## Mn6SiGeC2 (space group I-42m)
PBEsol results
remark: doubtful
formation energy: -0.27 eV per atom

## Ag4CuNiAl2Te8 (space group C2)
PET-OMat-S (machine-learned potential) results
G_H: 5.85 GPa
polycrystalline Young's modulus (Hill): 16.82 GPa
Γ-point frequency of the computational cell's topmost phonon branch: 287.0 cm^-1
enthalpy of mixing ΔH_mix from the I-4 end members Ag2CuAlTe4 and Ag2NiAlTe4: -1.798 meV/atom
Voigt-Reuss-Hill Poisson ratio ν_VRH: 0.437
longitudinal sound velocity v_l (polycrystalline): 3.033 km/s

## ordered Sn0.4Si0.2Ge0.4 (space group P1), neutral Sn interstitial (Sn(i)), 30-atom supercell
HSE06 results
density of states within about 0.4 eV of the Fermi energy: 0.121 states/eV per atom

## MnNi2Al3 (space group P4/mmm), (110) surface, 7.9 Å film
r2SCAN results
density of states within about 0.2 eV of the Fermi energy: 0.349 states/eV per atom
spin polarisation in the vicinity of the Fermi level: -5.92 %
maximum local spin moment: 3.472 μ_B

## La2Zn2AsSbO2 (space group P4mm), Al incorporated on the Zn sublattice (AlZn), substitution level 1/8
HSE06 results
calculated widest band gap in the vicinity of the Fermi level: 0.561 eV
calculated E_gap (HOMO-LUMO): 0.000 eV

## ScCoAl5 intermetallic (space group P4/mmm), Mn incorporated on the Co sublattice (MnCo), substitution level 1/4
r2SCAN results
density of states within about 0.4 eV of the Fermi energy: 0.371 states/eV per atom

## VHf2Se2S4 (space group C2/m)
r2SCAN results
remark: doubtful: it includes the strain energy of another functional's geometry
enthalpy of mixing ΔH_mix from the P-31m end members VHf2Se6 and VHf2S6: 0.684 meV/atom

## Ti4Fe intermetallic (space group I4/m)
r²SCAN+rVV10 results
V/N: 15.2 Å³/atom

## magnesium lanthanum phosphide MgLa2P2 (space group P4/mbm), (1 0 1) surface, film thickness 10.6 Å
HSE12s results
remark: doubtful: the gap is so narrow that the bands may be crossed or inverted
calculated lowest direct band-gap energy E_dir: 0.165 eV

## Zn2SiO4-V (space group Imma), As substituting for O (site 1 of 4), 1 in 16
r²SCAN+rVV10 results
calculated widest band gap in the vicinity of the Fermi level: 0.744 eV
calculated E_gap (HOMO-LUMO): 0.744 eV
measured: undoped Zn2SiO4 (willemite, R-3): band gap 5.4 eV

## Zn3AsPO8 (space group P1)
HSE06+BSE results
R(589 nm): 8.624 %
real part of the complex refractive index at 589 nm: 1.831

## sodium technetium iodide Na2TcI6 (space group R-3), Cl incorporated on the I sublattice (ClI), substitution level 1/24
HSE06 results
remark: doubtful: the cells may be in different spin or electronic states, so their differences needn't come from the stated change
density of states within about 0.4 eV of the Fermi energy: 0.447 states/eV per atom

## PtSSe (space group P-3m1), sheet, 3 layers
r²SCAN+rVV10 results
calculated lowest direct band-gap energy E_dir: 1.166 eV

## LuAG (LuAG), Ti incorporated on the Lu sublattice (TiLu), substitution level 1/12
PBEsol results
total spin moment per cell: 1 μ_B
maximum local spin moment: 0.786 μ_B

## ordered In0.2Al0.8N (space group I4/m)
PET-OMat-S (machine-learned potential) results
V/N: 9.4 Å³/atom

## Ta2Nb2Mn intermetallic (space group I4/mmm), neutral Ta vacancy (VTa), 25-atom supercell
r2SCAN results
density of states within about 0.4 eV of the Fermi energy: 0.973 states/eV per atom

## titanium vanadium tin sulfide TiVSn2S8 (space group C2/m), neutral vanadium interstitial, 24-atom supercell
PBEsol results
density of states within about 0.4 eV of the Fermi energy: 0.475 states/eV per atom
spin polarisation in the vicinity of the Fermi level: 52.85 %
total spin moment per cell: 6.198 μ_B
maximum local spin moment: 2.077 μ_B

## PdAuSn8 intermetallic (space group P2/c)
r2SCAN results
formation energy: -0.06 eV per atom

## Fe2CoNi4 intermetallic (space group I4/mmm)
r2SCAN results
cell parameter a: 2.470 Å
cell parameter along the c axis: 25.08 Å
D_calc: 8.801 g/cc
mean distance to the closest neighbouring atom: 2.463 Å
minimum distance between any two atoms: 2.447 Å

## Ti6PtNiSi8 (space group Pm)
rev-vdW-DF2 results
density of states within about 0.4 eV of the Fermi energy: 0.592 states/eV per atom

## lanthanum palladium gold arsenide La2Pd3AuAs4 (space group P-4m2), neutral La vacancy (VLa), 30-atom supercell
PBEsol results
density of states within about 0.4 eV of the Fermi energy: 0.384 states/eV per atom

## tin sesquiselenide (Sn2Se3) (space group R-3c), (0001) surface, film thickness 6.5 Å
HSE06 results
remark: doubtful: this k-mesh is coarse for a metal
electron affinity: 4.22 eV

## Ni2AsSe2 (space group P63/mmc), isolated sheet, 1-layer-thick film
r2SCAN results
density of states within about 0.2 eV of the Fermi energy: 0.450 states/eV per atom

## strontium palladium arsenide Sr3Pd2As3 (space group Cmcm), (1 1 0) surface, film thickness 8.1 Å
rev-vdW-DF2 results
vacuum work function: 3.52 eV